NaLi₄ReO₆ in C2, #5 was studied in GGA-PBEsol, where its ρ equals 4.936 g/cc, its avg. NN distance rNN equals 1.975 Å, its lattice constant a equals 5.091 Å, its unit cell dimension b equals 8.989 Å, its cell length c equals 5.207 Å and its conventional unit cell angle β equals 109.9 degrees.

Within HSE03, HfNI in R-3m, #166 is found to have a calculated direct band gap of 2.821 eV.